Q: What does Ziman's formula (on r2SCAN's electron-phonon coupling, with PBEsol's spin-orbit correction) give for HfZrOs2 intermetallic (P4/mmm, tetragonal)?
A: The temperature coefficient of the phonon-limited resistivity at 300 K (r2SCAN, with any spin-orbit correction) is 0.368 % per K.

Task: estimate the HSE06 result for AlSbO4 (Cmmm, orthorhombic) (temperature: 300).
Answer: lattice thermal conductivity along the most conductive direction at 300 K from the Boltzmann transport equation with HSE06 58.29 W/(m·K), mean phonon thermal conductivity κph at 300 K for isotopically pure material (Boltzmann transport, HSE06) 43.75 W/(m·K), four-phonon scattering rate normalized to the total rate for heat-carrying phonons at 300 K (BTE at the HSE06 level) 2.6 %, Λ at κ_cum/κL = 0.5 (HSE06 phonon BTE, 300 K) 70.4 nm, HSE06 lattice thermal conductivity in the a direction at 300 K from the phonon BTE 26.15 W/(m·K) and κ_lat along the b axis at 300 K from the phonon Boltzmann equation in HSE06 45.44 W/(m·K)

Q: What does r2SCAN give for BiGeAsO6 (P312, trigonal)?
A: The K0 is 172 GPa.

Q: What does HSE06 give for wolframite-type InVO4?
A: The magnetic moment is 0.00 μB per atom.